PBE0-D3(BJ)/SMD//B3LYP-D4 with no outer waters run on the aqueous conversion of [Ru(C2HO4)(H2O)5]⁺ (octahedral, singlet, ligand bound by 1 carboxyl O, protonated at carboxyl O) to [Ru(C2HO4)(H2O)4]⁺ (octahedral, singlet, ligand bound by 2 carboxyl O, protonated at carboxyl O), balanced by liquid water; ligand, in any protonation state: oxalate (remark: not checked against measurements) finished: standard Gibbs energy change at 25 °C = 3.7 kJ/mol
PBE0-D3(BJ)/SMD//B3LYP-D4 with no outer waters run on the aqueous conversion of [Hg(C2H7NO)(OH)]⁺ (distorted T-shaped, singlet, ligand bound by 1 alcohol OH and 1 amine N, protonated at coordinated alcohol O) to [Hg(C2H7NO)(OH)(H2O)]⁺ (T-shaped, singlet, ligand bound by 1 amine N, protonated at alcohol O), balanced by liquid water; ligand, in any protonation state: ethanolamine (remark: not checked against measurements) finished: standard Gibbs energy change at 25 °C = 11.1 kJ/mol
ωB97M-V/SMD//B3LYP-D4 with 12 explicit outer waters and a learned potential's vibrations run on aqueous conversion of [Hf(C6H4NO2)(OH)3(H2O)2] (capped octahedral, singlet, ligand bound by 1 carboxyl O and 1 ring N) to [Hf(C6H4NO2)(OH)3(H2O)] (octahedral, singlet, ligand bound by 1 carboxyl O and 1 ring N), balanced by liquid water; ligand, in any protonation state: picolinate (remark: not checked against measurements; unsure by about 10 kJ/mol) finished: standard Gibbs energy change at 25 °C = 4.0 kJ/mol
PBE0-D3(BJ)/SMD//B3LYP-D4 with no outer waters run on aqueous conversion of [Fe(C3H2O4)2(H2O)2]²⁻ (octahedral, quintet, ligand bound by 4 carboxyl O) to [Fe(C3H2O4)2]²⁻ (tetrahedral, quintet, ligand bound by 4 carboxyl O), balanced by liquid water; ligand, in any protonation state: malonate (remark: not checked against measurements) finished: standard Gibbs energy change at 25 °C = 5.4 kJ/mol
ωB97M-V/SMD//B3LYP-D4 with no outer waters run on the aqueous conversion of [ScCl(H2O)5]²⁺ (octahedral, singlet) to [ScCl(H2O)6]²⁺ (pentagonal bipyramidal, singlet), balanced by liquid water (remark: not checked against measurements) finished: standard Gibbs energy change at 25 °C = 11.0 kJ/mol